Computed values

Calculations on SrZn3Si (space group I4mm) with PET-MAD-S 1.6 (machine-learned potential) yield a formation energy per atom of -0.35 eV atom⁻¹.
With vdW-DF2, we obtain for Ti3VCN3 (space group P4mm) a formation energy per atom of -1.34 eV atom⁻¹.
Calculations on AgInSnTe4 (space group I-4) with PBEsol yield a formation energy per atom of -0.18 eV atom⁻¹.
With r2SCAN, we obtain for Er2SbO2 (space group I4/mmm) a formation energy per atom of -2.93 eV atom⁻¹.
Calculations on InAl3P2As2 (space group Cm) with LDA (remark: doubtful: it includes the strain energy of another functional's geometry) yield a formation energy per atom of -0.44 eV atom⁻¹.
With HSE06, we obtain for VMoP2 (space group Imm2) (remark: doubtful: it includes the strain energy of another functional's geometry) a formation energy per atom of -0.84 eV atom⁻¹.
With r²SCAN+SOC, we obtain for HfPdAgAl (space group F-43m) a formation energy per atom of -0.48 eV atom⁻¹.
Calculations on In2Ga3As4Sb (space group Cm) with HSE06 yield a formation energy per atom of -0.36 eV atom⁻¹.
With rev-vdW-DF2, we obtain for TlInPBi (space group Cc) (remark: doubtful: it includes the strain energy of another functional's geometry) a formation energy per atom of 0.13 eV atom⁻¹.
Calculations on Ca2BiNbO6 (space group R-3) with LDA (remark: doubtful: it includes the strain energy of another functional's geometry) yield a formation energy per atom of -2.81 eV atom⁻¹.
With r2SCAN, we obtain for HgZn2S2Se (space group Imm2) a formation energy per atom of -0.69 eV atom⁻¹.
With MS-PBEl, we obtain for Sr2Cu (space group Pnnm) a formation energy per atom of 0.04 eV atom⁻¹.
With MACE-MPA-0 (machine-learned potential), we obtain for CaSb2O6 (space group C2/m) a formation energy per atom of -1.96 eV atom⁻¹.
Calculations on Ga2Al2N3Sb (space group Cmm2) with r2SCAN yield a formation energy per atom of -0.34 eV atom⁻¹.
With r2SCAN, we obtain for Hg2Cu3S3Te2 (space group R3m) a formation energy per atom of -0.14 eV atom⁻¹.
Calculations on ZrP2O6F2 (space group P-3m1) with TPSS (remark: doubtful: it includes the strain energy of another functional's geometry) yield a formation energy per atom of -2.74 eV atom⁻¹.
With LDA, we obtain for Pb5S4Se (space group I4/mmm) (remark: doubtful: it includes the strain energy of another functional's geometry) a formation energy per atom of -0.59 eV atom⁻¹.
Calculations on Ta2ZrMoP4 (space group P3m1) with vdW-DF3-opt1 yield a formation energy per atom of -0.96 eV atom⁻¹.
Calculations on stannite Cu2ZnGeTe4 with rev-vdW-DF2 yield a formation energy per atom of -0.21 eV atom⁻¹.
Calculations on NaLiCdI4 (space group P2/m) with MACE-MPA-0 (machine-learned potential) yield a formation energy per atom of -1.10 eV atom⁻¹.
Calculations on BaCoF6 (space group R-3m) with PBEsol (remark: doubtful) yield a formation energy per atom of -2.58 eV atom⁻¹.
With PBEsol, we obtain for Cd3AsClI2 (space group Pm) a formation energy per atom of -0.57 eV atom⁻¹.
Calculations on CdGa4P4Se (space group R3m) with PET-OMAD-S (machine-learned potential) yield a formation energy per atom of -0.40 eV atom⁻¹.
Calculations on In4AlN5 (space group I-4m2) with LDA (remark: doubtful: it includes the strain energy of another functional's geometry) yield a formation energy per atom of -0.62 eV atom⁻¹.